Computed values

Q: What does LDA give for MoP [P-6m2] (-0.75% biaxial strain in the (0001) plane)?
A: The average DOS within approximately ±0.2 eV of the Fermi level is 0.361 states/eV per atom, the average vF is 6.632 10⁵ m/s, the ΔE vs. the undeformed cell is 2.117 meV per atom and the half-trace of the in-plane stress tensor (compression negative) is -3.110 GPa.

Task: estimate the r2SCAN result for TlAuS2 [P63/mmc, no. 194].
Answer: average DOS within approximately ±0.2 eV of the Fermi level 0.691 states/eV per atom

Task: estimate the PBEsol result for Hf3ZrCN3 [Pmm2] (-3% biaxial strain in the (001) plane, other dimensions held).
Answer: average DOS within approximately ±0.2 eV of the Fermi level 0.262 states/eV per atom, ΔE vs. the undeformed cell 48.37 meV per atom and half-trace of the in-plane stress tensor (compression negative) -23.53 GPa

Task: estimate the MS2 result for MnCuGa2 [P4/mmm, no. 123].
Answer: average DOS within approximately ±0.2 eV of the Fermi level 0.338 states/eV per atom, average vF 5.800 10⁵ m/s, spin polarization P close to the Fermi level 21.40 % and max. atomic spin moment ms 2.481 μB